Calculated properties

Crystal & Space group & System & Functional & Remark & Result \\
\hline
Co2 S2 Sc7(010) surface & Imm2 & 6.8 Å slab & DFT-PBEsol & - & electron work function 4.0 eV \\
ScAuIn5 & P4/mmm & neutral In-on-Au antisite, 28-atom cell & DFT-HSE06 & - & density of states N(E) averaged over approximately E_F ± 0.4 eV 0.369 states/eV per atom \\
Cs1 Na2 Se4 Ta1 & I-42m & - & DFT-r2SCAN & - & volume 33 A^3/atom \\
ScNi2Ga & Fm-3m & - & BEEF-vdW & doubtful: it includes the strain energy of another functional's geometry & formation energy from the elements -0.6 eV per atom \\
A15 Cr₃Rh & - & Y substitutional on Rh, x_Y = 25% & vdW-DF-cx & - & density of states N(E) averaged over approximately E_F ± 0.4 eV 1.214 states/eV per atom \\
ordered MgIn₀.₅Ga₀.₅ & P4/mmm & neutral In antisite on the Mg site, pure-element reservoirs, 32-atom supercell & DFT-HSE06 & doubtful: it includes the strain energy of another functional's geometry & defect formation energy 0.3 eV \\
TaNbVC2 & R3m & Si substituting for C (next to 3 Ta and 3 V), 1 in 14 & DFT-PBEsol & - & density of states N(E) averaged over approximately E_F ± 0.4 eV 0.427 states/eV per atom \\
ordered Ta₂Ga₀.₅Al₀.₅C(11-20) surface & P-6m2 & 4.6 Å slab & r2SCAN+D3(BJ)-ATM & - & surface energy σ 3.0 J m⁻² \\
Ca1 La4 Mg1 S6 & P2/m & - & DFT-PBEsol & - & density of states N(E) averaged over approximately E_F ± 0.4 eV 0.367 states/eV per atom \\
ordered Cd₀.₅Zn₀.₅Se(11-20) surface & R3m & 8.3 Å slab & DFT-r2SCAN & - & surface energy σ 0.3 J m⁻² \\
Bi1 In2 Sb3 Te9 & Cm & two-dimensional structure, 1L & r2SCAN+D3(BJ) & - & electron affinity χ 4.8 eV \\
Ca1 Sb2 Zn2 & Amm2 & Si substitutional on Sb (8-fold site), sublattice concentration 1/12 & DFT-PBEsol & - & substitutional energy 0.7 eV \\